Calculated properties

compound & symmetry & system & method & remark & result \\
\hline
orthorhombic InGaNAs & Pmc2$_1$ & point defect Si$_\text{N}$, 1/8 substitution & PBEsol & doubtful: the moment doesn't fit the electron count, so bands are partly filled on this k-mesh & total magnetization of the cell 0.613 μ_B; largest atomic spin magnetic moment 0.094 μ_B \\
Fr2MgH4 & I4/mmm & neutral H interstitial, 35-atom cell & TASK & - & total magnetization of the cell 1 μ_B \\
Mg2Cd3HgS6 & Cm & As substituting for S (next to 3 Cd and 1 Mg), 1 in 18 & DSH & - & total magnetization of the cell 1 μ_B; largest atomic spin magnetic moment 0.386 μ_B \\
reidite (ZrSiO$_4$) & I4$_1$/a & point defect B$_\text{Si}$, 1/10 substitution & r2SCAN+D3(BJ) & - & total magnetization of the cell 1 μ_B; largest atomic spin magnetic moment 0.155 μ_B \\
CuCrGeS4 & C2/m & neutral Ge vacancy, 28-atom cell & HSE06 & doubtful & total magnetization of the cell 0.500 μ_B; largest atomic spin magnetic moment 2.884 μ_B \\
rhombohedral Mg$_2$InCr$_3$S$_8$ & R-3m & point defect P$_\text{S}$ (next to 3 Cr and 1 Mg), 1/16 substitution & LDA & not the ground state; doubtful & total magnetization of the cell 17 μ_B; largest atomic spin magnetic moment 3.227 μ_B \\
Sr3Ca3As4P2 & P-62m & neutral Sr vacancy, 36-atom cell & DD-PBE0 & - & total magnetization of the cell 2 μ_B; largest atomic spin magnetic moment 0.105 μ_B \\
tetragonal TlCuMnSe$_2$ & I-4m2 & neutral point defect Vac$_\text{Cu}$, supercell size: 25 atoms & r2SCAN & not the ground state & total magnetization of the cell 24 μ_B; largest atomic spin magnetic moment 4.318 μ_B \\
trigonal Cd$_5$HgS$_2$Se$_4$ & P3 & point defect Ag$_\text{Cd}$ (next to 1 S and 3 Se), 1/15 substitution & LDA & doubtful: the moment doesn't fit the electron count, so bands are partly filled on this k-mesh & total magnetization of the cell 0.500 μ_B; largest atomic spin magnetic moment 0.064 μ_B \\
fergusonite LuTaO$_4$ & C2/c & point defect Te$_\text{Lu}$, 1/4 substitution & PBEsol & - & total magnetization of the cell 1 μ_B; largest atomic spin magnetic moment 0.112 μ_B \\
monoclinic NbTeBr$_3$ & P2/c & neutral point defect Cu$_\text{i}$, supercell size: 40 atoms & HSE06+D3(BJ) & - & total magnetization of the cell 1 μ_B; largest atomic spin magnetic moment 0.809 μ_B \\
wolframite-type ScTaO$_4$ & - & point defect Pd$_\text{Sc}$, 1/4 substitution & LDA & - & total magnetization of the cell 1 μ_B; largest atomic spin magnetic moment 0.538 μ_B \\